Computed values

## one extra Ga atom in amorphous SiC:H containing 42% H, net charge 0, mean of per-cell minimum-energy sites
DD-PBE0 on r²SCAN geometries results
remark: not checked against measurements; the glass is a bond-switching model
solution energy relative to a free Ga atom: -0.68 eV

## single interstitial Mo atom in a-W2C, relaxed from the largest voids, site-averaged
DFT-r2SCAN results
remark: not checked against measurements; a learned potential made the glass
formation energy in the Mo-rich limit (bulk Mo reference): 0.79 eV

## amorphous-phase Si2N2O, one triplet O2 molecule, lowest-energy interstitial site of one cell, centre 2.58 Å from the nearest pristine host atom, shortest nonbonded contact O···O 2.54 Å
rev-vdW-DF2 on r²SCAN+rVV10 geometries results
remark: not checked against measurements; a learned potential made the glass; the search can miss sites where the gas takes an electron or reacts
gas insertion energy E_ins (w.r.t. the free gas, negative for binding): 0.10 eV

## Si22C22O33H66 model of organosilicate glass (SiCOH) with a methyl-to-silicon ratio of 1, one H2 molecule, lowest-energy interstitial site of one cell, centre 2.39 Å from the nearest pristine host atom, shortest nonbonded contact H···H 2.47 Å
r²SCAN on r²SCAN+rVV10 geometries results
remark: not checked against measurements; the glass is a bond-switching model
gas insertion energy E_ins (w.r.t. the free gas, negative for binding): -0.03 eV